- CuK₂N₆O₁₂Sr (space group Fmmm, #69): r2SCAN+U mean local plus induced spin moment per Cu atom 1 μB
- Ba₂GeS₅ (space group Cm, #8): r2SCAN+rVV10 second-order elastic constant C44 10.4 GPa, second-order elastic constant C55 11.5 GPa, second-order elastic constant C66 14.2 GPa, second-order elastic constant C15 -2.3 GPa, second-order elastic constant C25 -1.6 GPa, second-order elastic constant C35 10.1 GPa